Computed values

Within PBE, BaMnPBi in I4/mmm, tetragonal (-4.5% uniaxial strain along [001], other dimensions held) (remark: not the ground state) is found to have a magnetic moment of 0.91 μB/atom.

Within PBE, Ge5Si3 in P3m1 (-3.6% uniaxial strain along [0001]) (remark: without LO-TO splitting) is found to have a highest zone-center phonon of 458 cm-1.

Within PBEsol, Cu7Ag2NiPt2 in Pmmm, orthorhombic (-3.6% biaxial strain in the (001) plane) is found to have a longest distance from Cu to its first shell of neighbours of 2.774 Å and a strain normal to the (001) plane of 4.933 %.

In2NP in P-4m2 was studied in MACE-MPA-0 (machine-learned potential), where its volume equals 20.5 Å³/atom.